Computed values

Formula, Space group, Theory, DOS near E_F (about ±0.4 eV) [states/eV per atom]
CoPtNi₃Al₅, P4mm, r2SCAN, 0.442
TaW₂MoS₈, P1, r²SCAN+SOC, 0.226